compound	case	theory	nearest-neighbor distance averaged over all atoms [angstrom]	thickness d from the bottommost to the topmost atom [angstrom]	average spacing between adjacent layers [angstrom]
Td-WTe₂	two-dimensional crystal, 2 layers	PBE+D3(BJ)	2.748	11.06	6.875